beta-germanium disulfide (space group P21/c), point defect As(Ge) by the study of a defect in HSE06 (with r²SCAN+rVV10's lattice and size correction) => HSE06 donor charge transition level below the conduction band minimum 1.70 eV, defect acceptor ionization energy EA − EV calculated with HSE06 2.24 eV, distance of the deepest charge transition level from the closer band edge, calculated with HSE06 1.70 eV
NaAlSe2 (space group I4/mcm), (100) surface by r2SCAN (remark: on (100), next to Al and Se) => adsorption energy ΔE_ads of H2 dissociated into neighboring fragments, calculated with r2SCAN 1.10 eV
Mo3Ir5 (space group Amm2) by r2SCAN => magnetic moment 0.0 Bohr magnetons per atom
NiRhSn4 (space group I422) by r2SCAN => surface energy γ of the lowest-energy face in its most stable termination 0.52 J/m2, work function ϕ of the energetically favoured termination of the easiest-to-form crystal face 4.40 eV
low-pressure magnesium boron nitride, point defect Cl(i) by r2SCAN (remark: may include the filling of a band) => binding energy Eb of one inserted Cl atom -2.06 eV
Th2Mn12P7 (space group P-6) by r2SCAN => density ρ 7.28 g/cm^3, ΔE vs. competing phases 7 meV/atom, atomisation energy per atom 4.26 eV atom⁻¹, electronic density of states at the Fermi level N(EF) 0.52 per eV per atom
Cr5N6 (space group P63/mcm), point defect B(i) by r2SCAN (remark: may include the filling of a band) => binding energy Eb of one inserted B atom -0.02 eV
weberite calcium pyroantimonate by r²SCAN+rVV10 => modulus of rigidity 98 GPa, Young modulus 243 GPa